| Compound | Case | Theory | Remark | Result |
|---|---|---|---|---|
| [Sn(H3SiO4)2(H2O)2] in water | seesaw, singlet, ligand bound by 2 O, protonated at O ×6; ligand, in any protonation state: silicate | B3LYP-D4/C-PCM with no outer waters | - | length of the O–H bond to the most positive H atom 0.972 angstrom; zero-point vibrational energy 382.4 kJ/mol; coordination number of tin 4 |
| bare hexagonal La2O3(0001) | surface O atom (bonded to 4 La; 0.9 Å below the adsorbate-free surface's top heavy atom) beside reacted HBr (split into Br (on La) and H (on O)), coverage 0.83 per nm² | r²SCAN ΔSCF on r²SCAN+rVV10 geometries | its lab check passed, but had no case like this; the substrate's O line converged slowly; other products may be lower; a little less sure, as it converged slowly | E_B(O 1s) − E_B(substrate O 1s) -0.17 eV; ΔBE_final(O 1s) vs. substrate peak 0.11 eV |